Simulation summary

| compound | space group | system | functional | result | lab value |
|---|---|---|---|---|---|
| monoclinic TiSeS4 | P2/m | -2.4% biaxial strain in the (100) plane | DFT-LDA | onset energy of strong light absorption (abs. coeff. 10/μm) 0.915 eV; reflectance at 589 nm 37.44 %; refractive index n (λ = 589 nm) 3.316; Im(ñ) at 589 nm 1.605; refractive index n (λ = 193 nm) 0.851; Im(ñ) at 193 nm 1.950 | - |
| tetragonal PtPd2Cu | P4/mmm | - | DFT-LDA | lowest zone-center optical phonon frequency (negative if imaginary) 141.2 cm^-1 | - |
| face-centered cubic krypton | - | - | rVV10 | CBM effective mass 0.43 m0 | electron mass = 0.5 m_e (solid, from Wannier series of methyl iodide impurity, impurity absorption spectra) |
| orthorhombic Fe4Ni3Pt2 | Imm2 | - | GGA-PBEsol | cell parameter a 3.560 Å; b lattice parameter 7.792 Å; c-axis length 7.780 Å; mass density 12.15 g/cm³; ⟨d_NN⟩ 2.505 Å | - |
| Ti5Ir | C2/m | - | r2SCAN meta-GGA | shortest Ir–X distance (X any atom) 2.629 Å | - |
| tetragonal mercury chromite | I4_1/amd | - | HISS | calculated bandgap energy 3.88 eV | - |
| TiAu4 | I4/m | -1.5% uniaxial strain along [110] | GGA-PBEsol | average volume per atom 16.5 Å³/atom | - |
| orthorhombic NaAlZr2O6 | Pmm2 | - | r2SCAN meta-GGA | average volume per atom 13.3 Å³/atom | - |